Formula & Space group & Functional & Result \\
\hline
Mn5 Se8 & P$\bar{3}$m1 & r²SCAN & log moment slope with log volume 0.32; hydrostatic bulk modulus 36.3 GPa \\
Ba2F5 & Ibam & r²SCAN & field gradient Vzz (Ba) 4.58 ×10²¹ V/m²; field gradient's asymmetry (Ba) 0.42; quadrupole coupling size (Ba) 26.2 MHz; highest NQR line (Ba) 13.5 MHz \\